Simulation summary

We ran r2SCAN on the (11-20) surface of Li2BiNbO6 (R-3, No. 148) (t_film = 7.9 Å) and found that its surface energy γ is 1.17 J/m2.
We ran RPBE on the (11-20) surface of Ga2AlP2As (P3m1, No. 156) (t_film = 5.9 Å) (remark: doubtful: it includes the strain energy of another functional's geometry) and found that its surface energy γ is 0.67 J/m2.
We ran SCAN on the (001) surface of bismuth phosphate (BiPO4) (Cmcm, No. 63) (t_film = 14.4 Å) (remark: doubtful: it includes the strain energy of another functional's geometry) and found that its surface energy γ is 0.42 J/m2.
When the (100) surface of platinum digermanide (PtGe2) (Pnnm, No. 58) (t_film = 11.6 Å) is calculated with PBEsol, the surface energy γ is 1.71 J/m2.
When the (100) surface of MgHg2 (I4/mmm, No. 139) (t_film = 3.9 Å) is calculated with MACE-MPA-0 (machine-learned potential), the surface energy γ is 0.44 J/m2.
When the (100) surface of tetragonal rutile tin dioxide (t_film = 12.1 Å) is calculated with PBE, the surface energy γ is 1.06 J/m2.
When the (110) surface of LiPd2Cu (Fm-3m, No. 225) (t_film = 8.5 Å) is calculated with PET-MAD-S 1.6 (machine-learned potential), the surface energy γ is 1.40 J/m2.
When the (110) surface of Fe2PtCo (Pmmm) (4.2 Å film) is calculated with rSCAN (remark: doubtful: it includes the strain energy of another functional's geometry), the surface energy γ is 1.76 J/m2.
In the lab, the (110) surface of GaAs (F-43m) shows a surface energy of 0.86 J/m² (zinc-blende, (110) face). When the (110) surface of cubic gallium arsenide (t_film = 6.1 Å) is calculated with PET-OMAD-S (machine-learned potential), the surface energy γ is 0.67 J/m2.
We ran PBEsol on the (10-10) surface of PdTe2 (P-3m1) (10.5 Å film) and found that its surface energy γ is 0.54 J/m2.
When the (100) surface of orthorhombic MgSiN2 (Pna21) (10.6 Å film) is calculated with SevenNet-l3i5 (machine-learned potential), the surface energy γ is 1.90 J/m2.
We ran SevenNet-l3i5 (machine-learned potential) on the (100) surface of GaIn2NAs2 (I-4m2, No. 119) (t_film = 6.0 Å) and found that its surface energy γ is 0.60 J/m2.